the study of doping limits (r2SCAN, against HSE06's band edges) gives ZrSn3O8 (space group Cmmm, #65) a p-type doping limit above the valence-band top of 0.77 eV.
r²SCAN predicts that Co5Si (space group P-3m1, #164) has a largest atomic moment of 2.06 μB, a magnetisation of 1.54 T, a size of the spin polarisation at Fermi level of 63 % and a lead of parallel spins over the best other order of 72 meV per magnetic atom.
r²SCAN predicts that Co3NiIr4As24 (space group R-3, #148) has a formation energy of -0.36 eV/atom.
r²SCAN gives Hf2Zr6C7 (space group Fm-3m, #225) a formation energy of -0.98 eV/atom.
r2SCAN+rVV10 predicts that CrV5F24 (space group P2, #3) has a bulk modulus of 36 GPa.
r2SCAN (on a learned potential's structures, which DFT didn't relax again where its forces were small, with any size correction from that potential's own relaxations) gives Ba6Al2Te3O18 (space group Immm, #71) (ion: Cu, by: interstitial, directions: 1) a migration barrier for interstitial Cu along the easiest path of 3.55 eV.
r2SCAN+rVV10 predicts that ordered AgInTe0.5Se1.5 (space group C2, #5) has a density of 5.79 g/cm³, an energy above competing phases of 6 meV/atom and a cohesive energy of 3.21 eV/atom.
r²SCAN predicts that LiNb5O8 (space group P21/c) has a magnetic moment of 0.00 μB/atom.